Computed values

According to ωB97X-D3(BJ), the gas-phase reaction Si(CH3)3(NHSi(CH3)3) + HOSiH2OSiH2OH → Si(CH3)3(OSiH2OSiH2OH) + Si(CH3)3(NH2) (second reactant: a molecular model of a pair of neighbouring silanols; surface modeled: silica) has a H-N Mayer bond order (new bond in the second product) of 0.95.